Ga2BiS4 (space group P4/nnc)
functional: r2SCAN+rVV10
hole mass in the lightest direction: 1.83 mₑ
hole mass in the heaviest direction: 4.22 mₑ
distance from the holes' edge to the other spin's: 0.00 eV
holes' distance to the next band at their edge: 0.00 eV

InNaGeSe4 (space group P2_1/c)
functional: r2SCAN+rVV10
hole mass in the lightest direction: 1.30 mₑ
hole mass in the heaviest direction: 6.62 mₑ
distance from the holes' edge to the other spin's: 0.00 eV
holes' distance to the next band at their edge: 0.04 eV

orthorhombic neodymium chromite
functional: r2SCAN+U+rVV10
hole mass in the lightest direction: 3.64 mₑ
hole mass in the heaviest direction: 4.45 mₑ
distance from the holes' edge to the other spin's: 0.00 eV
holes' distance to the next band at their edge: 0.00 eV

BeCdSe2 (space group P-4m2)
functional: r2SCAN+rVV10
hole mass in the lightest direction: 0.58 mₑ
hole mass in the heaviest direction: 0.73 mₑ
distance from the holes' edge to the other spin's: 0.00 eV
holes' distance to the next band at their edge: 0.00 eV